Computed values

compound & symmetry & system & functional & remark & result \\
\hline
Y$_6$AsBi$_3$Sb$_2$ & C2 & +1.5% [100] uniaxial strain & PET-OMAD-S (machine-learned potential) & - & E(ε) − E(0) 1.332 meV atom⁻¹; uniaxial stress σ (positive in tension) 1.003 GPa \\
cinnabar-type HgO & - & -1% [11$\bar{2}$0] uniaxial strain & rev-vdW-DF2 & - & E(ε) − E(0) 0.271 meV atom⁻¹; uniaxial stress σ (positive in tension) -0.398 GPa \\
Hf$_4$CN$_3$ & C2/c & +3% [010]/[100] shear strain & PET-OMAD-S (machine-learned potential) & - & E(ε) − E(0) 5.469 meV atom⁻¹; stress in shear 4.949 GPa \\
Fe13Ge3 & Pm-3m & +3% uniaxial strain along [111], other dimensions held & DFT (PBEsol) & doubtful & E(ε) − E(0) 10.75 meV atom⁻¹ \\
Fr3KBr4 & Cmmm & -3% uniaxial strain along [010] & DFT (PBEsol) & - & E(ε) − E(0) 4.674 meV atom⁻¹; uniaxial stress σ (positive in tension) -1.122 GPa \\
Au$_6$NiPd & I4/mmm & biaxially strained by +1% in the (001) plane & EAM (force field) & - & E(ε) − E(0) 0.854 meV atom⁻¹; mean in-plane stress (negative in compression) 0.824 GPa \\
SiO$_2$ & P6$_3$22 & -1% [1$\bar{1}$00] uniaxial strain & MACE-MPA-0 (machine-learned potential) & - & E(ε) − E(0) 0.369 meV atom⁻¹; uniaxial stress σ (positive in tension) -0.708 GPa \\
distorted 1T-NbTe$_2$ & - & +0.75% [010] uniaxial strain & SevenNet-l3i5 (machine-learned potential) & - & E(ε) − E(0) 0.221 meV atom⁻¹; uniaxial stress σ (positive in tension) 0.335 GPa \\
laitakarite (Bi4Se3) & R-3m & -1.2% uniaxial strain along [0001] & r2SCAN+D3(BJ) & - & E(ε) − E(0) 0.359 meV atom⁻¹; uniaxial stress σ (positive in tension) -0.316 GPa \\
HgAg$_2$SiS$_3$Te & Cm & biaxially strained by -1% in the (010) plane & DFT (PBEsol) & - & E(ε) − E(0) 1.291 meV atom⁻¹; mean in-plane stress (negative in compression) -0.856 GPa \\
Ag2ZnSiO4 & Pc & +0.8% biaxial strain in the (001) plane & PET-MAD-S 1.6 (machine-learned potential) & - & E(ε) − E(0) 0.501 meV atom⁻¹; mean in-plane stress (negative in compression) 0.783 GPa \\
AlIn$_4$P$_4$Sb & Imm2 & biaxially strained by -3% in the (001) plane & LAK & - & E(ε) − E(0) 15.90 meV atom⁻¹; mean in-plane stress (negative in compression) -3.178 GPa \\
Ge3SeTe2 & Pmmn & -2.4% uniaxial strain along [100] & DFT (PBEsol) & - & E(ε) − E(0) 4.072 meV atom⁻¹; uniaxial stress σ (positive in tension) -2.142 GPa \\
GaIn$_5$Sb$_6$ & C222 & +3% biaxial strain in (010), no Poisson relaxation & MACE-MPA-0 (machine-learned potential) & - & E(ε) − E(0) 16.76 meV atom⁻¹; mean in-plane stress (negative in compression) 2.410 GPa \\
CoIr$_2$Fe & Pmmn & biaxially strained by +2% in the (001) plane & SevenNet-0 (machine-learned potential) & - & E(ε) − E(0) 9.356 meV atom⁻¹; mean in-plane stress (negative in compression) 5.792 GPa \\
Rb2Si2Se5 & C2/c & -2.4% biaxial strain in the (001) plane & DFT (r2SCAN) & - & E(ε) − E(0) 2.115 meV atom⁻¹; mean in-plane stress (negative in compression) -0.517 GPa \\
In$_8$RhLa$_2$ & P4/mmm & +2.25% [001]/[110] shear strain & PET-OMat-S (machine-learned potential) & - & E(ε) − E(0) 1.299 meV atom⁻¹; stress in shear 0.722 GPa \\
Cu7Ag & P-6m2 & -0.75% biaxial strain in the (10-10) plane & MACE-MPA-0 (machine-learned potential) & - & E(ε) − E(0) 0.826 meV atom⁻¹; mean in-plane stress (negative in compression) -1.381 GPa \\
RuHfGe & Pnma & biaxially strained by +1% in the (100) plane & SevenNet-l3i5 (machine-learned potential) & - & E(ε) − E(0) 1.761 meV atom⁻¹; mean in-plane stress (negative in compression) 1.695 GPa \\
TiPtGe2 & Pmc21 & +1.5% uniaxial strain along [010] & PET-OMat-S (machine-learned potential) & doubtful: it relaxed to a cell whose proportions differ from the given one's by over 8% & E(ε) − E(0) 0.839 meV atom⁻¹; uniaxial stress σ (positive in tension) 1.080 GPa \\
Ag3PSe4 & Pmn21 & +3% biaxial strain in the (001) plane, other dimensions held & DFT (r2SCAN) & - & E(ε) − E(0) 12.99 meV atom⁻¹; mean in-plane stress (negative in compression) 2.679 GPa \\
AlCo$_8$Nb$_2$Ta & R3m & uniaxial [0001] strain of +1%, laterally clamped & MACE-MPA-0 (machine-learned potential) & - & E(ε) − E(0) 1.189 meV atom⁻¹; uniaxial stress σ (positive in tension) 3.000 GPa \\
Sn$_2$CuAuPd$_4$ & Pmmm & biaxially strained by -4.5% in the (001) plane & PET-OMat-S (machine-learned potential) & - & E(ε) − E(0) 37.79 meV atom⁻¹; mean in-plane stress (negative in compression) -8.717 GPa \\
Hg$_5$MgSeTe$_5$ & P3m1 & -0.75% [1$\bar{1}$00] uniaxial strain & LAK & - & E(ε) − E(0) 0.207 meV atom⁻¹; uniaxial stress σ (positive in tension) -0.250 GPa \\